Calculated properties

We ran GGA-PBEsol on A15 V₃Al (collinear AFM, moments changing sign from one (111) plane to the next) (remark: doubtful: it includes the strain energy of another functional's geometry) and found that its energy difference E − E_FM (reference initialized as FM) is -5.34 meV per V atom.
We ran GGA-PBEsol on W2V2Se3Te5 (P3m1) (spins alternating (0001) planes) (remark: doubtful: it includes the strain energy of another functional's geometry) and found that its energy difference E − E_FM (reference initialized as FM) is 0.02 meV per V atom.
When VNbO4 (I41md) (no spin) is calculated with r2SCAN meta-GGA (remark: doubtful: it includes the strain energy of another functional's geometry), the energy difference E − E_FM (reference initialized as FM) is 740.0 meV per V atom.
We ran LDA+U on VO₂(R) (non-spin-polarized) (remark: doubtful: it includes the strain energy of another functional's geometry) and found that its energy difference E − E_FM (reference initialized as FM) is 338.8 meV per V atom.
We ran BLYP on alpha-VSO₅ (non-spin-polarized) (remark: doubtful: it includes the strain energy of another functional's geometry) and found that its energy difference E − E_FM (reference initialized as FM) is 389.8 meV per V atom.
We ran LDA (VWN) on AuVO2 (R-3m) (no spin) (remark: doubtful: it includes the strain energy of another functional's geometry) and found that its energy difference E − E_FM (reference initialized as FM) is -8.91 meV per V atom.
We ran r2SCAN meta-GGA on orthorhombic WVO₄ (Cmmm, no. 65) (collinear AFM, moments changing sign from one (110) plane to the next) (remark: doubtful: it includes the strain energy of another functional's geometry) and found that its energy difference E − E_FM (reference initialized as FM) is -7.73 meV per V atom.
When hexagonal BaVSe₃ (P6₃/mmc, no. 194) (collinear AFM, moments changing sign from one (0001) plane to the next) is calculated with optB88-vdW (remark: doubtful: it includes the strain energy of another functional's geometry), the energy difference E − E_FM (reference initialized as FM) is 46.88 meV per V atom.
When cubic Mg₄VN₄ (P4̄3m, no. 215) (non-spin-polarized) is calculated with DFT-LDA (remark: doubtful: it includes the strain energy of another functional's geometry), the energy difference E − E_FM (reference initialized as FM) is 31.30 meV per V atom.
When PbVO3 (P4mm) (no spin) is calculated with SCAN (remark: doubtful: it includes the strain energy of another functional's geometry), the energy difference E − E_FM (reference initialized as FM) is 233.8 meV per V atom.
We ran DFT-LDA on HfNbV2O8 (C2/m) (no spin) and found that its energy difference E − E_FM (reference initialized as FM) is 209.2 meV per V atom.
When tetragonal HfVN₂ (P4/mmm, no. 123) (non-spin-polarized) is calculated with GGA-PBE (remark: doubtful: it includes the strain energy of another functional's geometry), the energy difference E − E_FM (reference initialized as FM) is 43.71 meV per V atom.